DFT results

Crystal  Symmetry  Theory  Result
hexagonal BaGa₃  P6₃/mmc, hexagonal  r2SCAN  plasma frequency 4.13 eV; RMS Fermi velocity 4.99 ×10⁵ m/s; electrical resistivity times electron MFP 16.3 ×10⁻¹⁶ Ω m²; plasma frequency along the direction where it is lowest 2.42 eV; largest principal value of ω_p 6.28 eV; resistivity–mean free path product along the best axis 8.08 ×10⁻¹⁶ Ω m²
monoclinic SrCa₃Pt  Cm, monoclinic  r2SCAN  electron occupation of the 5d subshell per platinum atom 9.5; occupied Pt 5d band center relative to the Fermi level -3.07 eV
rhombohedral YMg₂Au₂Zn₂  R3̄m, rhombohedral  r2SCAN  imaginary part of the interband dielectric function at 3 eV 7.9; imaginary part of the interband dielectric function at 5 eV 7.5
trigonal NaNpSnBr₆  P3̄1c, trigonal  r2SCAN+U  opposite-spin valence band edge below the VBM 0.58 eV; energy separation between the spin-up and spin-down conduction band minima 0.28 eV
NbPdPt  Pmmm  r2SCAN  spectral position of the reflectivity minimum 480 nm; dip reflectivity R_dip 53 %
Pb2HgO2(SO4)  P-1  r2SCAN+rVV10  distance between the nearest sulfur and oxygen atoms 1.48 Å; distance between the nearest mercury and oxygen atoms 2.00 Å; distance between the nearest lead and oxygen atoms 2.23 Å
FrSmZnSe3  Cmcm  r2SCAN+rVV10  electron DOS effective mass 0.53 mₑ; 300 K effective density of conduction-band states N_C 9.6e+18 cm⁻³; splitting between the lowest and second-lowest conduction bands 0.34 eV; hole mass 0.73 mₑ; m*_DOS,h 1.3 mₑ; effective valence band density of states (300 K) 3.8e+19 cm⁻³
Ni5Pt7  C2  r2SCAN  volume magnetization μ_0M 0.51 T; degree of spin polarisation at the Fermi energy -59 %
rhombohedral Co₃Al₄  R3̄m, rhombohedral  r2SCAN  average Bader volume of Co 20.9 Å^3; average Bader volume of Al 6.5 Å^3
CuS2  R-3m  r2SCAN  resistivity–mean free path product along the worst axis 14.0 ×10⁻¹⁶ Ω m²
orthorhombic HfZrGa₂  Amm2, orthorhombic  r2SCAN  electron occupation of the 5d subshell per hafnium atom 3.0; occupied Hf 5d band center relative to the Fermi level -1.73 eV; electron occupation of the 4d subshell per zirconium atom 3.0; occupied Zr 4d band center relative to the Fermi level -1.64 eV; electron occupation of the 4s subshell per gallium atom 1.0; occupied Ga 4s band center relative to the Fermi level -6.76 eV
trigonal KSrCeCl₆  P3̄1c, trigonal  r2SCAN+U  electron DOS effective mass 40 mₑ; 300 K effective density of conduction-band states N_C 6.3e+21 cm⁻³; energy offset of the next same-spin conduction band 0.00 eV; energy of the opposite-spin conduction band minimum above the CBM 0.82 eV; m*_DOS,h 25 mₑ; effective valence band density of states (300 K) 3.1e+21 cm⁻³